First-principles data

According to r2SCAN meta-GGA, AlGa$_{2}$B$_{2}$P$_{5}$ (No. 44) has a computed band gap of 0.78 eV. At the TASK level, CsNaSeF6 (P312, trigonal) (remark: doubtful) shows a mean electron mass of 3.89 electron masses. At the DD-r2SCANH level, ordered GaSe$_{0.75}$S$_{0.25}$ (No. 186) (-1.2% biaxial strain in the (0001) plane) shows a computed smallest direct gap of 2.668 eV. According to HSE06 hybrid DFT, MgNi$_{2}$Ga (No. 123) (on the lattice of MgPd2Ga) has a computed band gap of 0.00 eV. According to PBEsol on HSE06 bands+SOC, monoclinic indium monoselenide (+3.38% shear strain between [010] and [100]) has an electron mobility at 300 K (mean over directions) of 183.2 cm²/(V s) and a hole mobility at 300 K (mean over directions) of 142.7 cm²/(V s). In the lab, unstrained InSe (hexagonal) shows an electron mobility of 900 cm²/(V s). In the lab, unstrained InSe (phase not stated) shows a hole mobility of 5 cm²/(V s). At the HSE06+D3 level, Sr$_{2}$SCl$_{2}$ (No. 166) shows a computed smallest direct gap of 5.262 eV. According to WC, CoGaF$_{6}$ (No. 148) (remark: doubtful: it includes the strain energy of another functional's geometry) has an energy of formation of -2.17 eV per atom. At the r2SCAN+D3(BJ) level, Hf$_{3}$S$_{2}$Se$_{2}$Te$_{2}$ (No. 156) (-1.5% biaxial strain in the (0001) plane) shows a lattice constant a of 3.718 Å, a lattice constant c of 19.12 Å, a density of 7.346 g/cm³, a mean distance to the nearest neighbour of 2.647 Å, a shortest distance from S to its first shell of neighbours of 2.522 Å and a longest distance from S to its first shell of neighbours of 2.550 Å.